First-principles data

DFT-HSE06 gives a Re_{Ge} center in ordered GeSe0.75S0.25 (P-1) (chemically ordered alloy, 2i lattice site, coordination shell of 1 S and 2 Se with mean radius 2.53 Å) a distance from the Re atom to its nearest neighbour, S (charge +1) of 2.38 Å, a displacement of the Re atom from the lattice site (charge +1) of 0.86 Å, a distance from the Re atom to its nearest neighbour, S (charge 0) of 2.40 Å, a displacement of the Re atom from the lattice site (charge 0) of 0.94 Å, a distance from the Re atom to its nearest neighbour, S (charge -1) of 2.45 Å and a displacement of the Re atom from the lattice site (charge -1) of 0.92 Å.